formula & case & method & remark & result \\
\hline
Co at the coincidence interface of Ru(0001) with N-terminated WC-type TaN(0001) & one solute atom per 1.01 nm², matched at 16:13 surface cells, rotated by 13.9°, TaN strained by 2.2% and 2.2% & r²SCAN & not checked against measurements; an idealized interface, with no sites tried inside the TaN; the fracture surfaces are metastable & free-surface segregation energy in ruthenium, solute on the Ru fracture surface, referenced to a bulk substitutional site (negative if bound) -0.41 eV \\
S at the Σ7 (21-30)[0001] symmetric tilt grain boundary in hcp Ru & one solute atom per 0.61 nm² & r²SCAN & not checked against measurements; the host has moments that may be an artifact & FS segregation energy with the solute staying at the site exposed by cleavage, substitutional site in bulk Ru as zero (negative = bound) -4.82 eV \\
Mo at the Ru(0001)/TiN(111) coincidence interface with Ti-terminated TiN & area per solute 1.01 nm², supercell with 16:13 surface cells, rotation angle 13.9°, in-plane strains in TiN of 0.3% and 0.3% & r²SCAN & not checked against measurements; an idealized interface, with no sites tried inside the TiN; the conductor would break within itself first & free-surface segregation energy in ruthenium, solute on the Ru fracture surface, referenced to a bulk substitutional site (negative if bound) -0.41 eV \\
Al at the Ru(0001)/β-Si3N4(0001) coincidence interface & area per solute 1.58 nm², supercell with 25:3 surface cells, rotation angle 30°, in-plane strains in Si3N4 of 2.6% and 2.6% & r²SCAN & not checked against measurements; an idealized interface, with no sites tried inside the Si3N4; may not be fully relaxed; includes a transfer of charge that parted faces wouldn't have & free-surface segregation energy of a solute from a substitutional site in bulk Ru to the Si3N4 fracture surface (negative if bound) 0.85 eV \\
Al at the Ru(0001)/bcc Ta(110) coincidence interface & solute coverage 1 atom per 0.76 nm², 6:5 coincidence cell, 19.5° rotation, Ta strained 0.2% and -1.8% & r²SCAN & not checked against measurements; an idealized interface, with no sites tried inside the Ta; the conductor would break within itself first & solute energy on the Ta cleavage surface minus that on a substitutional site in bulk Ru (negative means segregation) 0.54 eV \\